{"compound": "wurtzite GaN", "space_group": "P6_3mc", "system": "F atom occupying a N lattice site complexed with a Li atom occupying a Ga lattice site, in the q = 0 charge state", "method": "r2SCAN", "remark": "such values missed their lab check", "N 1s ΔBE (initial state, defective minus perfect crystal, 3-atom average at 2.5 Å from the defect center) [eV]": -1.12, "N 1s ΔBE (initial state, defective minus perfect crystal, 2-atom average at 3.8 Å from the defect center) [eV]": 0.34, "N 1s ΔBE (initial state, defective minus perfect crystal, 2-atom average at 4.0 Å from the defect center) [eV]": 0.34}
{"compound": "wurtzite AlN", "space_group": "P63mc", "system": "B on Al's site next to Be on Al's site, charge -1", "method": "r2SCAN", "remark": "such values missed their lab check", "N 1s binding energy shift from the defect-free crystal in the initial-state approximation, for one atom 3.5 Å from the defect centre (lower value of 2 site types at this distance) [eV]": -0.63, "N 1s BE shift vs. defect-free bulk in the initial-state approximation (single atom 3.5 Å from the defect centre, higher-valued of 2 environments at this distance) [eV]": -0.57}
{"compound": "β-Si3N4", "system": "P atom occupying a Si lattice site complexed with a Ti atom occupying a Si lattice site, in the q = +1 charge state", "method": "r2SCAN", "remark": "such values missed their lab check", "defect-induced change in the 1s binding energy of one nitrogen atom 3.0 Å from the center of the defect (initial-state model, relative to the perfect crystal) [eV]": 1.36, "N 1s binding energy shift from the defect-free crystal in the initial-state approximation, for one atom 3.3 Å from the defect centre (lower value of 2 site types at this distance) [eV]": 0.10, "N 1s BE shift vs. defect-free bulk in the initial-state approximation (single atom 3.3 Å from the defect centre, higher-valued of 2 environments at this distance) [eV]": 0.69, "Si 2p ΔBE (initial state, defective minus perfect crystal, 2-atom average at 3.3 Å from the defect center) [eV]": 0.71, "defect-induced change in the 2p binding energy of one silicon atom 3.4 Å from the center of the defect (initial-state model, relative to the perfect crystal) [eV]": 0.40, "defect-induced change in the 1s binding energy of one nitrogen atom 3.5 Å from the center of the defect (initial-state model, relative to the perfect crystal) [eV]": 0.69}